Computed values

We ran PBEsol + a Boltzmann size-effect model on NbRh (space group Pmma, orthorhombic) ((001) top surface, current in that plane and perpendicular to [010], single crystal with fully diffuse surfaces) (remark: not checked against measurements; its bulk resistivity comes from a calculation that missed its lab check; the lattice has imaginary phonons at 295 K in one or more functionals) and found that its ρ(295 K) of a square wire, w = h = 5 nm is 71.6 μΩ cm, its ρ(295 K) of a square wire, w = h = 10 nm is 60.1 μΩ cm and its ρ(295 K) of a square wire, w = h = 20 nm is 54.4 μΩ cm. When half-Heusler MgCuSn ((111) top surface, current in that plane and perpendicular to [10-1], single crystal with fully diffuse surfaces) is calculated with r2SCAN + a Boltzmann size-effect model (remark: not checked against measurements; its bulk resistivity comes from a calculation that missed its lab check), the ρ(295 K) of a square wire, w = h = 5 nm is 26.4 μΩ cm, the ρ(295 K) of a square wire, w = h = 10 nm is 16.0 μΩ cm and the ρ(295 K) of a square wire, w = h = 20 nm is 10.7 μΩ cm. We ran PBEsol + a Boltzmann size-effect model on PtIn2 (space group Fm-3m) (averaged over orientations, single crystal with fully diffuse surfaces) (remark: not checked against measurements; its bulk resistivity comes from a calculation that missed its lab check) and found that its ρ(295 K) of a square wire, w = h = 5 nm is 23.8 μΩ cm, its ρ(295 K) of a square wire, w = h = 10 nm is 14.7 μΩ cm, its ρ(295 K) of a square wire, w = h = 20 nm is 10.0 μΩ cm and its ρ(295 K) of a square wire, w = h = 50 nm is 7.23 μΩ cm. When AlB2-type MgB2 (space group P6/mmm) ((10-10) top surface, current along [-12-10], single crystal with fully diffuse surfaces) is calculated with r2SCAN + a Boltzmann size-effect model (remark: not checked against measurements; its bulk resistivity comes from a calculation that missed its lab check), the ρ(295 K) of a square wire, w = h = 5 nm is 23.9 μΩ cm, the ρ(295 K) of a square wire, w = h = 10 nm is 15.9 μΩ cm and the ρ(295 K) of a square wire, w = h = 20 nm is 11.3 μΩ cm. We ran r2SCAN + a Boltzmann size-effect model on CuBe2 (space group Fd-3m) ((111) top surface, current in that plane and perpendicular to [10-1], single crystal with fully diffuse surfaces) (remark: not checked against measurements; its bulk resistivity comes from a calculation that missed its lab check) and found that its ρ(295 K) of a square wire, w = h = 5 nm is 29.2 μΩ cm, its ρ(295 K) of a square wire, w = h = 10 nm is 17.2 μΩ cm and its ρ(295 K) of a square wire, w = h = 20 nm is 11.0 μΩ cm. When MgIn3 (space group Pm-3m) (averaged over orientations, single crystal with fully diffuse surfaces) is calculated with r2SCAN + a Boltzmann size-effect model (remark: not checked against measurements; its bulk resistivity comes from a calculation that missed its lab check), the ρ(295 K) of a square wire, w = h = 5 nm is 27.0 μΩ cm, the ρ(295 K) of a square wire, w = h = 10 nm is 17.4 μΩ cm, the ρ(295 K) of a square wire, w = h = 20 nm is 12.6 μΩ cm and the ρ(295 K) of a square wire, w = h = 50 nm is 9.71 μΩ cm. When Ti2AlC MAX phase (averaged over orientations, single crystal with fully diffuse surfaces) is calculated with RPBE + a Boltzmann size-effect model (remark: not checked against measurements; its bulk resistivity comes from a calculation that missed its lab check), the ρ(295 K) of a square wire, w = h = 5 nm is 78.2 μΩ cm, the ρ(295 K) of a square wire, w = h = 10 nm is 47.8 μΩ cm, the ρ(295 K) of a square wire, w = h = 20 nm is 32.4 μΩ cm and the ρ(295 K) of a square wire, w = h = 50 nm is 23.5 μΩ cm. When half-Heusler MgAuSn (space group F-43m, cubic) ((110) top surface, current along [1-10], single crystal with fully diffuse surfaces) is calculated with r2SCAN + a Boltzmann size-effect model (remark: not checked against measurements; its bulk resistivity comes from a calculation that missed its lab check), the ρ(295 K) of a square wire, w = h = 5 nm is 32.7 μΩ cm, the ρ(295 K) of a square wire, w = h = 10 nm is 19.8 μΩ cm and the ρ(295 K) of a square wire, w = h = 20 nm is 13.2 μΩ cm. We ran r2SCAN + a Boltzmann size-effect model on CsCl-type ScCu (averaged over orientations, single crystal with fully diffuse surfaces) (remark: not checked against measurements; its bulk resistivity comes from a calculation that missed its lab check) and found that its ρ(295 K) of a square wire, w = h = 5 nm is 41.1 μΩ cm, its ρ(295 K) of a square wire, w = h = 10 nm is 31.3 μΩ cm, its ρ(295 K) of a square wire, w = h = 20 nm is 26.7 μΩ cm and its ρ(295 K) of a square wire, w = h = 50 nm is 24.1 μΩ cm. We ran r2SCAN + a Boltzmann size-effect model on alpha-LiBi ((101) top surface, current in that plane and perpendicular to [010], single crystal with fully diffuse surfaces) (remark: not checked against measurements; its bulk resistivity comes from a calculation that missed its lab check) and found that its ρ(295 K) of a square wire, w = h = 5 nm is 47.5 μΩ cm, its ρ(295 K) of a square wire, w = h = 10 nm is 32.0 μΩ cm and its ρ(295 K) of a square wire, w = h = 20 nm is 24.3 μΩ cm. When CaNi2Ge2 (space group I4/mmm) ((111) top surface, current in that plane and perpendicular to [1-10], single crystal with fully diffuse surfaces) is calculated with r2SCAN + a Boltzmann size-effect model (remark: not checked against measurements; its bulk resistivity comes from a calculation that missed its lab check), the ρ(295 K) of a square wire, w = h = 5 nm is 35.5 μΩ cm, the ρ(295 K) of a square wire, w = h = 10 nm is 25.5 μΩ cm and the ρ(295 K) of a square wire, w = h = 20 nm is 20.8 μΩ cm. We ran r2SCAN + a Boltzmann size-effect model on CaCu2Ge2 (space group I4/mmm, tetragonal) ((111) top surface, current in that plane and perpendicular to [1-10], single crystal with fully diffuse surfaces) (remark: not checked against measurements; its bulk resistivity comes from a calculation that missed its lab check) and found that its ρ(295 K) of a square wire, w = h = 5 nm is 24.8 μΩ cm, its ρ(295 K) of a square wire, w = h = 10 nm is 16.0 μΩ cm and its ρ(295 K) of a square wire, w = h = 20 nm is 11.6 μΩ cm.